DFT results

Cs2ReI6 (Fm-3m, no. 225)
functional: r2SCAN+rVV10 shifted to the HSE06 gap
long-wavelength limit of the optical refractive index n_∞: 2.22
clamped-ion dielectric permittivity ε(∞): 4.94
589 nm refractive index: 2.53
direct absorption onset at α = 1 μm⁻¹: 2.36 eV
calculated absorption onset energy minus bandgap: 0.31 eV
direct absorption onset at α = 10 μm⁻¹: 2.53 eV

C12H12Cl4N2O2U (P-1, no. 2)
functional: r2SCAN+rVV10 shifted to the HSE06 gap
long-wavelength limit of the optical refractive index n_∞: 1.89
clamped-ion dielectric permittivity ε(∞): 3.57
589 nm refractive index: 2.01
Δn(λ → ∞): 0.470
Δn(589 nm): 0.655
Abbe number: 7.7

2H-VS2 (P63/mmc, no. 194)
functional: r2SCAN+rVV10 shifted to the HSE06 gap
long-wavelength limit of the optical refractive index n_∞: 3.86
clamped-ion dielectric permittivity ε(∞): 14.9
589 nm refractive index: 4.01
Δn(λ → ∞): 0.695
Δn(589 nm): 0.205
direct absorption onset at α = 1 μm⁻¹: 0.88 eV

La3BiO4Br4 (Pmm2, no. 25)
functional: r2SCAN shifted to the HSE06 gap + spin-orbit coupling
long-wavelength limit of the optical refractive index n_∞: 2.16
clamped-ion dielectric permittivity ε(∞): 4.67
589 nm refractive index: 2.23
Δn(λ → ∞): 0.082
Δn(589 nm): 0.090
Abbe number: 24

Li2AgNp3S8 (R3m, no. 160)
functional: r2SCAN shifted to the HSE06 gap
long-wavelength limit of the optical refractive index n_∞: 2.75
clamped-ion dielectric permittivity ε(∞): 7.57
589 nm refractive index: 2.76
Δn(λ → ∞): 0.390
Δn(589 nm): 0.447
direct absorption onset at α = 1 μm⁻¹: 1.23 eV

Li2PtCl4 (P4/mmm, no. 123)
functional: r2SCAN shifted to the HSE06 gap
long-wavelength limit of the optical refractive index n_∞: 1.87
clamped-ion dielectric permittivity ε(∞): 3.51
589 nm refractive index: 1.92
Δn(λ → ∞): 0.154
Δn(589 nm): 0.160
direct absorption onset at α = 1 μm⁻¹: 4.98 eV

FrPmSe2 (R-3m)
functional: r2SCAN+rVV10 shifted to the HSE06 gap
long-wavelength limit of the optical refractive index n_∞: 2.31
clamped-ion dielectric permittivity ε(∞): 5.34
589 nm refractive index: 2.47
Δn(λ → ∞): 0.066
Δn(589 nm): 0.088
direct absorption onset at α = 1 μm⁻¹: 3.11 eV

Zr2Ir2BiSb (Pm, no. 6)
functional: r2SCAN shifted to the HSE06 gap
long-wavelength limit of the optical refractive index n_∞: 3.86
clamped-ion dielectric permittivity ε(∞): 14.9
589 nm refractive index: 4.68
Δn(λ → ∞): 0.002
Δn(589 nm): 0.023
direct absorption onset at α = 1 μm⁻¹: 1.63 eV

Cs3Mo4O4(PO4)3 (P1, no. 1)
functional: r2SCAN+U shifted to the HSE06 gap
long-wavelength limit of the optical refractive index n_∞: 1.74
clamped-ion dielectric permittivity ε(∞): 3.02
589 nm refractive index: 1.68
Δn(λ → ∞): 0.030
Δn(589 nm): 0.135
direct absorption onset at α = 1 μm⁻¹: 1.59 eV

LiYbO2 (I41/amd, no. 141)
functional: r2SCAN shifted to the HSE06 gap
long-wavelength limit of the optical refractive index n_∞: 1.77
clamped-ion dielectric permittivity ε(∞): 3.14
589 nm refractive index: 1.79
Δn(λ → ∞): 0.014
Δn(589 nm): 0.017
Abbe number: 55

FrLiCdTe2 (I-4m2)
functional: r2SCAN+rVV10 shifted to the HSE06 gap
long-wavelength limit of the optical refractive index n_∞: 2.39
clamped-ion dielectric permittivity ε(∞): 5.71
589 nm refractive index: 2.62
Δn(λ → ∞): 0.027
Δn(589 nm): 0.032
direct absorption onset at α = 1 μm⁻¹: 2.30 eV

Rb2VSeS2 (C2/m, no. 12)
functional: r2SCAN+rVV10 shifted to the HSE06 gap
long-wavelength limit of the optical refractive index n_∞: 2.13
clamped-ion dielectric permittivity ε(∞): 4.52
589 nm refractive index: 2.33
Δn(λ → ∞): 0.321
Δn(589 nm): 0.523
direct absorption onset at α = 1 μm⁻¹: 2.17 eV

C8H4ClNO2 (Pna21, no. 33)
functional: r2SCAN+rVV10 shifted to the HSE06 gap
long-wavelength limit of the optical refractive index n_∞: 1.89
clamped-ion dielectric permittivity ε(∞): 3.59
589 nm refractive index: 1.99
Δn(λ → ∞): 0.094
Δn(589 nm): 0.113
direct absorption onset at α = 1 μm⁻¹: 2.64 eV

ScPaS3 (Cmcm, no. 63)
functional: r2SCAN shifted to the HSE06 gap
long-wavelength limit of the optical refractive index n_∞: 4.28
clamped-ion dielectric permittivity ε(∞): 18.4
589 nm refractive index: 1.58
Δn(λ → ∞): 1.128
Δn(589 nm): 0.214
direct absorption onset at α = 1 μm⁻¹: 0.84 eV

LiPdIO6 (P-31c, no. 163)
functional: r2SCAN shifted to the HSE06 gap
long-wavelength limit of the optical refractive index n_∞: 2.24
clamped-ion dielectric permittivity ε(∞): 5.01
589 nm refractive index: 2.35
Δn(λ → ∞): 0.318
Δn(589 nm): 0.385
Abbe number: 14

BaZnTiSe4 (P4/nbm)
functional: r2SCAN+rVV10 shifted to the HSE06 gap
long-wavelength limit of the optical refractive index n_∞: 2.39
clamped-ion dielectric permittivity ε(∞): 5.73
589 nm refractive index: 2.57
Δn(λ → ∞): 0.091
Δn(589 nm): 0.118
Abbe number: 9.4